Simulation summary

ωB97M-V//ωB97X-D3(BJ) predicts that the gas-phase dissociative ionization e⁻ + AsCl2(NEtMe) → AsCl(NEtMe)⁺ + Cl + 2 e⁻ (remark: not checked against measurements) has a thermochemical threshold E$_{th}$(0 K) of 10.06 eV. transition-state theory on r2SCAN+rVV10 predicts that the reaction [C6H6N]* + Ru(C6H6)(chd) → [C6H6N]Ru(C6H6)* + chd (Ru(C6H6)(chd) = (benzene)(1,3-cyclohexadiene)ruthenium) at a full inhibitor layer of aniline (bound by aniline → C6H6N* + ½ H2; 4.5 per nm²), less one molecule per cell, on clean TiN(100) (A = 1.78 nm², P = 10 Pa) (remark: not checked against measurements; a spectator ligand has slipped on or left its metal; an unconfirmed saddle; its electronic state is in doubt; the separated products may be too high; with estimated vibrations) has a log10 of the net turnover frequency in s⁻¹ at 150 °C, neglecting competing reactions of -22.2, a log10 of the net turnover frequency in s⁻¹ at 250 °C, neglecting competing reactions of -18.2 and a log10 of the net turnover frequency in s⁻¹ at 350 °C, neglecting competing reactions of -15.4. HSE06 on r2SCAN+rVV10 geometries predicts that a free-standing (110) film of 4 cation layers cut from tetragonal (P42/nmc) ZrO2 (indexed on a 3.6 × 3.6 × 5.2 Å cell, with 2 H2O taken up on each face per 26 Å² cell) (remark: the same calculation in r2SCAN+rVV10 missed its lab check) has a surface energy γ (mean of both faces, relative to the crystal and free H2O at 0 K) of -0.12 J/m². r2SCAN-D4//ωB97X-D3(BJ) gives the MgBr + Br⁺ + 2e⁻ channel in the electron ionization of gas-phase MgBr$_2$ (remark: not checked against measurements) a thermochemical threshold E$_{th}$(0 K) of 15.89 eV. HSE06 gives near-interfacial V_O in an amorphous HfO$_2$/In$_3$GaZn$_2$O$_8$ bilayer, both layers amorphous (d = 2.5 Å from interface 1 into a-In$_3$GaZn$_2$O$_8$, first shell 3 In / 1 Zn) (remark: one site in one model; one charge is only metastable; the glass itself may hold the carrier; a lower structure may be missing; this method missed its lab check) a charge transition level above the a-In$_3$GaZn$_2$O$_8$ VBM for +1 → +2, at the fixed geometry of the initial charge state of 1.19 eV, a Franck-Condon shift in the final state of the +1 → +2 charge transition of 1.23 eV and a mass-weighted displacement ΔQ between charge states +2 and +1 of 8.9 amu^½ Å. rev-vdW-DF2 gives an adlayer of N(CH3)2 on Si-terminated CoSi2(111) (1.12 nm² cell) (remark: the surface itself rearranges; a forced packing, past saturation) a work function of the adsorbate-covered surface at 8.1 per nm² of 3.13 eV and a layer-averaged Bader charge of the adsorbates at a surface density of 8.1 nm⁻² of -0.72 e. rev-vdW-DF2 predicts that (Co_MoV_S) pair in suspended monolayer 2H-MoS$_2$ (remark: a lower bound, as the guest's own compounds aren't counted; not checked against measurements) has an E$_f$(q = 0), Mo-rich, μ_Co = μ(hcp Co) of 3.61 eV and an E$_f$(q = 0), S-rich, μ_Co = μ(hcp Co) of 2.27 eV. r²SCAN predicts that interstitial O in amorphous In-Ga-Zn oxide (In:Ga:Zn = 2:1:2) (charge 0, as a peroxide ion, with O bonded to Zn at 1.99 Å, Zn at 1.99 Å, and O bonded to Zn at 1.96 Å, In at 2.24 Å) (remark: a learned potential made the glass) has an O–O bond length of 1.485 angstrom, a highest harmonic wavenumber of the defect with the host atoms frozen of 870 cm⁻¹ and a mean Bader atomic charge Q$_B$ of the specified O atoms of -0.71 e. rev-vdW-DF2 predicts that NH$_2$ adsorbed on the Rh(111) surface with 1.9 preadsorbed acetylacetonate ligands per nm² (1.57 nm² cell, acac: acetylacetonate) has a d$_{min}$(N–Rh), adsorbate N to surface Rh of 2.06 angstrom and a N–H bond distance in the adsorbate of 1.03 angstrom. r2SCAN on r2SCAN+rVV10 geometries gives a Pca2_1 Hf$_{0.5}$Zr$_{0.5}$O$_2$ (111) slab in vacuum (5 cation layers) (P$_s$ along c, interleaved Hf and Zr atomic layers, double-sided H$_2$O adsorption, 1 per side per 45 Å² cell) (remark: not checked against measurements; sensitive to the arrangement of H) a vacuum level step across the film (positive-polarization side minus negative-polarization side) of -1.74 eV. r2SCAN ΔSCF on HSE06 geometries predicts that a Si atom (bonded to 2 O at 1.63 to 1.64 Å and 2 N at 1.71 to 1.75 Å; 3.9 Å from the defect's centre; 1.9 Å into the amorphous Si4O5N2 from the interface) at interstitial H (charge -1; 1.9 Å into the Si from the interface) in a stack of Si(001)–Si$_4$O$_5$N$_2$ interface (remark: atoms' shifts narrowly missed their lab check; one small model of the interface; the frozen core made Si's shifts 12% too large in test molecules) has a defect-induced shift in the Si 2p binding energy of the same atom of -0.77 eV. PW6B95-D3(BJ)//ωB97X-D3(BJ) gives the gas-phase abstraction Zn(C2H5)2 + OH → Zn(C2H4)(C2H5) + H2O (remark: the same calculation in ωB97M-V missed its lab check on activation energies) a H(TS) − H(separated reactants) at 298 K on the doublet (S = 1/2) surface of -99.0 kJ/mol. r2SCAN+rVV10//rev-vdW-DF2 gives NH$_3$* + Cl* → NH$_2$* + HCl* on IrAl(110) (Al/Ir termination) (remark: the same calculation in rev-vdW-DF2 missed its lab check; a lower minimum lies just before the saddle) an E$_a$ relative to separately adsorbed reactants of 1.43 eV. PBE0-D3(BJ) on r2SCAN+rVV10 geometries gives one H2 molecule in amorphous GeS2 (at one cell's bottleneck, centred 2.47 Å from the nearest atom of the undisturbed glass, closest contact H to S 2.48 Å) (remark: not checked against measurements; a learned potential made the glass) a permeation energy barrier ΔE$_{perm}$ (top of the easiest pathway through the glass, with the free gas as zero) of 0.16 eV and an E$_{TS}$ − E$_{min}$ for diffusion (TS: highest point of the easiest path through the glass, min: lowest-energy site) of 0.31 eV. ωB97X-D3(BJ) predicts that gaseous AlClBr2⁻ (doublet, anion of: dibromochloroaluminium) has a distance between Al and Cl of 2.184 angstrom, a distance from central Al to ligand Br of 2.359 angstrom, an angle subtended at Al by two Br atoms of 107 degrees, a smallest Br–Al–Cl valence angle of 107 degrees and a max. bond angle Br-Al-Cl of 108 degrees. LDA on r2SCAN+rVV10 geometries predicts that N in place of O at the 180° domain wall on (100) in polar orthorhombic (Pca21) ZrO2 (with the tetragonal pattern reversed and the polar layers in register, charge -1, defect at (0.25, 0.75, 0.25) of the non-polar parent's cell, 3-fold O site, one defect per 51 Å² of wall, wall moving with oxygen crossing the cation plane) (remark: not checked against measurements) has an activation energy for motion of an equal area of pristine domain wall of 0.103 eV.